Simulation summary

Within r2SCAN+rVV10, the (001) surface plane of Ca2Cu (space group Pnma) is found to have a surface energy γ of 0.51 J/m².
Hf5ZnSb3 (space group P6_3/mcm) (ion: Zn, by: vacancy, directions: 1) was studied in r2SCAN (on a learned potential's structures, which DFT didn't relax again where its forces were small, with any size correction from that potential's own relaxations), where its E_m(V_Zn) along the lowest-barrier path equals 1.99 eV.
Within r2SCAN+rVV10, Sr2TmNbO6 (space group Imm2) is found to have an average volume per atom of 14.1 Å³ per atom.
Within r2SCAN+rVV10, ZnAu2F8 (space group P2_1/c) is found to have a ΔE_f of -1.59 eV atom⁻¹.